Within MACE-MPA-0 (machine-learned potential), CoNiAgSb4 (C2/m, #12) is found to have a G_VRH of 25.35 GPa, an aggregate Young's modulus Y (VRH) of 68.63 GPa, an ω_max(Γ) of the simulation cell of 176.6 1/cm, a Poisson's ratio ν_H in the Hill approximation of 0.354, a longitudinal sound speed in the polycrystalline material of 3.739 km/s and a v_t (polycrystal) of 1.779 km/s.
Within PET-OMAD-S (machine-learned potential), BaRu2BP (I4mm, #107) is found to have a G_VRH of 52.38 GPa, an aggregate Young's modulus Y (VRH) of 131.4 GPa, a stiffness matrix element C11 of 204.7 GPa, a stiffness matrix element C12 of 68.35 GPa, a stiffness matrix element C13 of 43.97 GPa and a stiffness matrix element C33 of 118.5 GPa.
La4Pd3PtGe4N4 (I-42m, #121) was studied in PET-OMat-S (machine-learned potential), where its G_VRH equals 43.22 GPa, its aggregate Young's modulus Y (VRH) equals 115.6 GPa, its ω_max(Γ) of the simulation cell equals 599.5 1/cm, its ΔE_mix vs. P4/nmm LaPdGeN and P4/nmm LaPtGeN equals -3.161 meV atom⁻¹, its Poisson's ratio ν_H in the Hill approximation equals 0.337 and its longitudinal sound speed in the polycrystalline material equals 4.614 km/s.
ScCuS2 (P3m1) was studied in MACE-MPA-0 (machine-learned potential), where its G_VRH equals 36.33 GPa, its aggregate Young's modulus Y (VRH) equals 95.38 GPa, its stiffness matrix element C11 equals 142.4 GPa, its stiffness matrix element C12 equals 61.72 GPa, its stiffness matrix element C13 equals 52.02 GPa and its stiffness matrix element C33 equals 147.0 GPa.
Au3Al3SeS5 (Cm, #8) was studied in DFT-PBEsol, where its G_VRH equals 28.52 GPa, its aggregate Young's modulus Y (VRH) equals 76.72 GPa, its ω_max(Γ) of the simulation cell equals 464.8 1/cm, its ΔE_mix vs. R-3m AuAlS2 and R-3m AuAlSe2 equals 7.524 meV atom⁻¹, its Poisson's ratio ν_H in the Hill approximation equals 0.345 and its longitudinal sound speed in the polycrystalline material equals 4.329 km/s.
Nb2Ru (Fmmm, #69) was studied in MACE-MPA-0 (machine-learned potential), where its G_VRH equals 54.04 GPa, its aggregate Young's modulus Y (VRH) equals 150.2 GPa, its stiffness matrix element C11 equals 287.5 GPa, its stiffness matrix element C12 equals 195.9 GPa, its stiffness matrix element C13 equals 175.3 GPa and its stiffness matrix element C33 equals 385.2 GPa.
CuAg3Cd2Si2Te8 (C2, #5) was studied in PET-OMat-S (machine-learned potential), where its G_VRH equals 15.42 GPa, its aggregate Young's modulus Y (VRH) equals 41.13 GPa, its ω_max(Γ) of the simulation cell equals 339.1 1/cm, its ΔE_mix vs. I-42m Cu2CdSiTe4 and I-42m Ag2CdSiTe4 equals 3.483 meV atom⁻¹, its Poisson's ratio ν_H in the Hill approximation equals 0.334 and its longitudinal sound speed in the polycrystalline material equals 3.331 km/s.
Within PET-MAD-S 1.6 (machine-learned potential), ZnGa2Po3Te (Cm, #8) is found to have a G_VRH of 18.52 GPa, an aggregate Young's modulus Y (VRH) of 46.75 GPa, an ω_max(Γ) of the simulation cell of 207.5 1/cm, a ΔE_mix vs. Fmm2 ZnGa2Po4 and Fmm2 ZnGa2Te4 of 8.817 meV atom⁻¹, a Poisson's ratio ν_H in the Hill approximation of 0.262 and a longitudinal sound speed in the polycrystalline material of 2.860 km/s.
Rh2CoSe6 (C2/m, #12) was studied in MACE-MPA-0 (machine-learned potential), where its G_VRH equals 40.33 GPa, its aggregate Young's modulus Y (VRH) equals 106.4 GPa, its Poisson's ratio ν_H in the Hill approximation equals 0.319, its longitudinal sound speed in the polycrystalline material equals 4.604 km/s, its v_t (polycrystal) equals 2.374 km/s and its Debye temperature from elastic wave velocities equals 296.3 K.
Within DFT-PBEsol, Ba4Sr3MgSi4 (Pm, #6) is found to have a G_VRH of 17.02 GPa, an aggregate Young's modulus Y (VRH) of 43.16 GPa, an ω_max(Γ) of the simulation cell of 234.5 1/cm, a ΔE_mix vs. Pnma BaSrSi and Pnma BaMgSi of 16.27 meV atom⁻¹, a Poisson's ratio ν_H in the Hill approximation of 0.268 and a longitudinal sound speed in the polycrystalline material of 3.650 km/s.
Ti2MoAu (Fm-3m, #225) was studied in EAM (force field), where its G_VRH equals 35.85 GPa, its aggregate Young's modulus Y (VRH) equals 99.45 GPa, its stiffness matrix element C11 equals 162.6 GPa, its stiffness matrix element C12 equals 138.6 GPa, its stiffness matrix element C44 equals 71.64 GPa and its Poisson's ratio ν_H in the Hill approximation equals 0.387.
Within SevenNet-l3i5 (machine-learned potential), V11Mo (Immm) is found to have a G_VRH of 48.29 GPa, an aggregate Young's modulus Y (VRH) of 133.2 GPa, a Poisson's ratio ν_H in the Hill approximation of 0.379, a longitudinal sound speed in the polycrystalline material of 6.103 km/s, a v_t (polycrystal) of 2.693 km/s and a Debye temperature from elastic wave velocities of 378.8 K.
Ti2WMoC4 (R3m, #160) was studied in PET-OMat-S (machine-learned potential), where its G_VRH equals 163.4 GPa, its aggregate Young's modulus Y (VRH) equals 413.7 GPa, its stiffness matrix element C11 equals 519.8 GPa, its stiffness matrix element C12 equals 160.6 GPa, its stiffness matrix element C13 equals 198.7 GPa and its stiffness matrix element C33 equals 492.8 GPa.
Hf2Fe2Cu (C2/c, #15) was studied in PET-OMat-S (machine-learned potential), where its G_VRH equals 45.50 GPa, its aggregate Young's modulus Y (VRH) equals 123.9 GPa, its ω_max(Γ) of the simulation cell equals 280.0 1/cm, its Poisson's ratio ν_H in the Hill approximation equals 0.361, its longitudinal sound speed in the polycrystalline material equals 4.264 km/s and its v_t (polycrystal) equals 1.986 km/s.
BaBePH (P3m1, #156) was studied in DFT-PBEsol, where its G_VRH equals 47.77 GPa, its aggregate Young's modulus Y (VRH) equals 114.6 GPa, its stiffness matrix element C11 equals 132.2 GPa, its stiffness matrix element C12 equals 26.10 GPa, its stiffness matrix element C13 equals 37.05 GPa and its stiffness matrix element C33 equals 108.8 GPa.
Fr3Y2LuS6 (C2/m) was studied in PET-MAD-S 1.6+D3(BJ) (machine-learned potential), where its G_VRH equals 25.50 GPa, its aggregate Young's modulus Y (VRH) equals 63.87 GPa, its ω_max(Γ) of the simulation cell equals 266.5 1/cm, its ΔE_mix vs. R-3m FrLuS2 and R-3m FrYS2 equals -0.054 meV atom⁻¹, its Poisson's ratio ν_H in the Hill approximation equals 0.252 and its longitudinal sound speed in the polycrystalline material equals 3.658 km/s.
MgSc2Se (R-3m, #166) was studied in PET-OMat-S (machine-learned potential), where its G_VRH equals 30.60 GPa, its aggregate Young's modulus Y (VRH) equals 76.56 GPa, its stiffness matrix element C11 equals 104.7 GPa, its stiffness matrix element C12 equals 28.12 GPa, its stiffness matrix element C13 equals 33.16 GPa and its stiffness matrix element C33 equals 69.51 GPa.
CsAgPbF6 (P312, #149) was studied in DFT-PBEsol, where its G_VRH equals 5.71 GPa, its aggregate Young's modulus Y (VRH) equals 15.64 GPa, its stiffness matrix element C11 equals 34.41 GPa and its stiffness matrix element C12 equals 25.89 GPa.
Cd5Hg7S10Se2 (Pm, #6) was studied in Stillinger-Weber (force field), where its G_VRH equals 29.33 GPa, its aggregate Young's modulus Y (VRH) equals 76.15 GPa, its ω_max(Γ) of the simulation cell equals 363.4 1/cm, its ΔE_mix vs. R3m Cd6S5Se and R3m Hg6S5Se equals 0.176 meV atom⁻¹, its Poisson's ratio ν_H in the Hill approximation equals 0.298 and its longitudinal sound speed in the polycrystalline material equals 3.919 km/s.
Within MACE-MPA-0 (machine-learned potential), ordered Ta0.25Nb0.75Ni (I4mm, #107) is found to have a G_VRH of 52.12 GPa, an aggregate Young's modulus Y (VRH) of 140.2 GPa, an ω_max(Γ) of the simulation cell of 164.3 1/cm, a ΔE_mix vs. P4/nmm TaNi and P4/nmm NbNi of -5.816 meV atom⁻¹, a Poisson's ratio ν_H in the Hill approximation of 0.345 and a longitudinal sound speed in the polycrystalline material of 4.707 km/s.
Within rev-vdW-DF2, TaNbCl6Br2 (C2) is found to have a G_VRH of 9.49 GPa, an aggregate Young's modulus Y (VRH) of 24.28 GPa, an ω_max(Γ) of the simulation cell of 373.2 1/cm, a ΔE_mix vs. C2/m NbCl3Br and C2/m TaCl3Br of -2.460 meV atom⁻¹ and a Poisson's ratio ν_H in the Hill approximation of 0.279.
SnGe2SSe5 (Cm, #8) was studied in PET-MAD-S 1.6+D3(BJ) (machine-learned potential), where its G_VRH equals 17.02 GPa, its aggregate Young's modulus Y (VRH) equals 44.89 GPa, its ω_max(Γ) of the simulation cell equals 316.6 1/cm, its ΔE_mix vs. P31m Sn3SSe5 and P31m Ge3SSe5 equals 17.76 meV atom⁻¹ and its Poisson's ratio ν_H in the Hill approximation equals 0.318.
Within MACE-MPA-0 (machine-learned potential), W4Ru6NiPt (P1, #1) is found to have a G_VRH of 92.46 GPa, an aggregate Young's modulus Y (VRH) of 247.8 GPa, an ω_max(Γ) of the simulation cell of 164.3 1/cm, a ΔE_mix vs. Cm W2Ru3Ni and Cm W2Ru3Pt of -2.963 meV atom⁻¹, a Poisson's ratio ν_H in the Hill approximation of 0.340 and a longitudinal sound speed in the polycrystalline material of 5.028 km/s.
BaIr4In6 (I-42m, #121) was studied in PET-MAD-S 1.6 (machine-learned potential), where its G_VRH equals 44.54 GPa, its aggregate Young's modulus Y (VRH) equals 116.8 GPa, its stiffness matrix element C11 equals 162.8 GPa, its stiffness matrix element C12 equals 62.71 GPa, its stiffness matrix element C13 equals 79.67 GPa and its stiffness matrix element C33 equals 161.7 GPa.